DFT results

formula & symmetry & method & remark & ΔH_f [eV atom⁻¹] \\
\hline
YSF (yttrium fluorosulfide) & P63mc, no. 186 & RPA@r2SCAN & - & -3.25 \\
LaZnPO & P4/nmm, no. 129 & PBEsol & - & -1.94 \\
RhIn2 & I4/mcm, no. 140 & LDA & - & -0.36 \\
InAl3P2Bi2 & Amm2, no. 38 & optB86b-vdW & doubtful: it includes the strain energy of another functional's geometry & -0.13 \\
Li2AgSO4F & P-42m, no. 111 & PBEsol & - & -1.67 \\
ZrRu2TaN4 & P2/m, no. 10 & HSE06 & doubtful: it includes the strain energy of another functional's geometry & -0.58 \\
BaCaAg4S4 & C2/m, no. 12 & SCAN & doubtful: it includes the strain energy of another functional's geometry & -1.01 \\
Ge2SeTe & R3m & LAK & doubtful: it includes the strain energy of another functional's geometry & 0.02 \\
Mg2SiSe4 & I-42m, no. 121 & PET-OMat-S (machine-learned potential) & - & -0.88 \\
RuTaCN & Amm2, no. 38 & r2SCAN & - & -0.21 \\
ScPdAs & F-43m, no. 216 & PET-OMAD-S (machine-learned potential) & - & -1.05 \\
Zr4B2SbS & P-6m2, no. 187 & SevenNet-0 (machine-learned potential) & - & -0.99 \\
K2SrCd2S4 & C2/m & SG4 & - & -1.10 \\
Cd7S4Te3 & R3m, no. 160 & PET-OMat-S (machine-learned potential) & - & -0.52 \\
InAl2PAs2 & Cm, no. 8 & revTPSS & doubtful: it includes the strain energy of another functional's geometry & -0.38 \\
Ni3InSn2 & P6/mmm & HSE06 & doubtful: it includes the strain energy of another functional's geometry & -0.32 \\
Sn4CO & P2/m, no. 10 & r2SCAN & - & 0.22 \\
Li2CdSnTe4 & I-42m, no. 121 & SOGGA11 & - & -0.60 \\
CaAlAs & I4/mmm & optB86b-vdW & - & -0.67 \\
Ti2ZrS5Se & P3m1, no. 156 & r2SCAN+SOC & doubtful: it includes the strain energy of another functional's geometry & -1.57 \\
CuTiP2 & P4/nmm, no. 129 & r2SCAN & - & -0.66 \\
Mo3Cu & Cmmm, no. 65 & PBEsol & - & 0.15 \\
BaSrZnAl & R3m, no. 160 & PBEsol & - & -0.15 \\
RbNaAuSb & Ama2 & PET-OMAD-S (machine-learned potential) & - & -0.39 \\